DFT results

1. interstitial H near the interface of Si3N4 on the polar faces of GaN, 2.5 Å into the GaN from interface 2, the N face, (000-1), of GaN against Si3N4, bonded to 1 N at charge +1, bonded to 2 Ga at charge -1, Fermi level at the VBM of GaN, against H2 molecules: r2SCAN meta-GGA (remark: one site in one model; the H stays a proton, with its electrons on the stack's own atoms; not checked against measurements) E^f (q = 0) 1.70 eV
2. adsorbed SiHI2 on Si-terminated Mo3Si(110) carrying 17.7 pre-adsorbed Mo per nm², slab area 1.35 × 10⁻¹⁴ cm² per cell: rev-vdW-DF2 (remark: this method missed its lab check on clean surfaces; an adsorbed state may be short-lived) E_form (ref. HI(g), SiH4(g), H2(g)) -4.59 eV
3. CH3NCH* on Al/Cu-terminated η2-CuAl(001), Miller indices in the b < c < a setting: r2SCAN+rVV10//rev-vdW-DF2 (remark: the same calculation in rev-vdW-DF2 missed its lab check) E_form (ref. CH4(g), NH3(g), H2(g)) 1.94 eV
4. CH2CH2OH adsorbed on Mo(110) with a precoverage of 2.9 (CH3)3CN nm⁻², slab area 1.75 × 10⁻¹⁴ cm² per cell: RPBE//rev-vdW-DF2 (remark: the same calculation in rev-vdW-DF2 missed its lab check on clean surfaces) E_form (ref. CH4(g), H2O(g), H2(g)) 3.44 eV